orthoferrite YbFeO3 (Pnma); PBE0 (remark: of the electrons alone, at long wavelengths); refractive index n: 2.24; linear birefringence: 0.0407 [observed: size of the birefringence = 0.042 (orthorhombic perovskite, at 633 nm)]